{"formula": "YRhAu2", "sg": "P4/mmm", "xc": "HSE06", "bulk modulus [GPa]": 139}
{"formula": "MoNiGe", "sg": "P-6m2", "xc": "SevenNet-0 (machine-learned potential)", "bulk modulus [GPa]": 225}
{"formula": "Cd3Mg3S2Se4", "sg": "P3m1", "xc": "PET-OMat-S (machine-learned potential)", "bulk modulus [GPa]": 47}
{"formula": "MgCd3In2Bi2", "sg": "Fmmm", "xc": "PBEsol", "bulk modulus [GPa]": 49}
{"formula": "Nb3ZnPt4", "sg": "I4/mmm", "xc": "HSE06", "bulk modulus [GPa]": 240}
{"formula": "MgYCuP2", "sg": "P3m1", "xc": "PBEsol", "bulk modulus [GPa]": 81}
{"formula": "Li5Pt", "sg": "P-62m", "xc": "MACE-MPA-0 (machine-learned potential)", "bulk modulus [GPa]": 28}
{"formula": "ScNi4Sb", "sg": "F-43m", "xc": "PBEsol", "bulk modulus [GPa]": 167}
{"formula": "CaZnGa3", "sg": "I-4m2", "xc": "PET-MAD-S 1.6 (machine-learned potential)", "bulk modulus [GPa]": 59}
{"formula": "Mg2CdZnS4", "sg": "I-42m", "xc": "PET-OMAD-S+D3(BJ) (machine-learned potential)", "bulk modulus [GPa]": 66}
{"formula": "SrLaAgCu", "sg": "F-43m", "xc": "PET-OMat-S (machine-learned potential)", "bulk modulus [GPa]": 42}
{"formula": "BaSrAg2S2Se", "sg": "Cm", "xc": "PBEsol", "bulk modulus [GPa]": 49}
{"formula": "Fe2CoMn2Ni", "sg": "P4mm", "xc": "PBEsol", "remark": "doubtful", "bulk modulus [GPa]": 223}
{"formula": "VNi2Al2Ga", "sg": "I4/mmm", "xc": "PBEsol", "bulk modulus [GPa]": 169}
{"formula": "LaY2LuO6", "sg": "P3m1", "xc": "HSE06", "bulk modulus [GPa]": 144}
{"formula": "CuPt3Cd8", "sg": "Pm-3m", "xc": "PBEsol", "bulk modulus [GPa]": 88}
{"formula": "HfVSe4", "sg": "P2/m", "xc": "HSE06+D3(BJ)", "bulk modulus [GPa]": 45}
{"formula": "Sc6In4AlGa", "sg": "I4/mmm", "xc": "PET-MAD-S 1.6 (machine-learned potential)", "bulk modulus [GPa]": 60}
{"formula": "ordered Ga0.75Al0.25Sb0.25As0.75", "sg": "Amm2", "xc": "GFN1-xTB (tight binding)", "bulk modulus [GPa]": 58}
{"formula": "ordered AlAs0.25Sb0.75", "sg": "Pmm2", "xc": "PET-OMat-S (machine-learned potential)", "bulk modulus [GPa]": 52}
{"formula": "AuRhS2", "sg": "R-3m", "xc": "PBEsol", "bulk modulus [GPa]": 122}
{"formula": "Pb2MnI6", "sg": "P-31m", "xc": "rVV10", "bulk modulus [GPa]": 18}
{"formula": "Ta4CuPtAl4", "sg": "Amm2", "xc": "PBEsol", "bulk modulus [GPa]": 176}
{"formula": "Hf2W3Pt", "sg": "R-3m", "xc": "HSE06", "bulk modulus [GPa]": 235}
{"formula": "CsBaSrO6I", "sg": "R3", "xc": "PBEsol", "bulk modulus [GPa]": 50}
{"formula": "ordered TiAgCuIn0.5Al0.5", "sg": "P-4m2", "xc": "PBEsol", "bulk modulus [GPa]": 132}
{"formula": "YScS3", "sg": "C2/m", "xc": "HSE06+D3(BJ)", "bulk modulus [GPa]": 45}
{"formula": "TiGaAl2", "sg": "I4/mmm", "xc": "PET-OMat-S (machine-learned potential)", "bulk modulus [GPa]": 98}
{"formula": "ordered Ta0.75Nb0.25", "sg": "Cmcm", "xc": "PBEsol", "bulk modulus [GPa]": 201}
{"formula": "SrLa2InN", "sg": "P4/mmm", "xc": "PET-OMat-S (machine-learned potential)", "bulk modulus [GPa]": 53}
{"formula": "Mg5S3Te2", "sg": "Imm2", "xc": "PET-MAD-S 1.6 (machine-learned potential)", "bulk modulus [GPa]": 47}
{"formula": "HfNiSi", "sg": "P4/nmm", "xc": "N12", "bulk modulus [GPa]": 188}